Simulation summary

formula  symmetry  case  functional  remark  log10 of the O tracer diffusion coefficient (or its upper bound) at 1200 K with 2% O vacancies, from MD with a universal interatomic potential [cm²/s]  log₁₀ O-ion conductivity (or upper bound) at 1200 K with 2% O vacancies from MD with a universal interatomic potential [S/cm]
TiBa3O5  I4/mcm, tetragonal  element: O, temperature: 1200, vacancies: 2  PET-MAD, by classical dynamics  an upper limit  -8.13  -2.89
SnZrBa2O6  Fm-3m, cubic  element: O, temperature: 1200, vacancies: 2  PET-MAD, by classical dynamics  an upper limit  -7.83  -2.40